According to optB88-vdW, ordered Ga$_{0.8}$Al$_{0.2}$P$_{0.6}$As$_{0.4}$ in R3m, #160 has an effective mass of electrons of 0.08 m_e.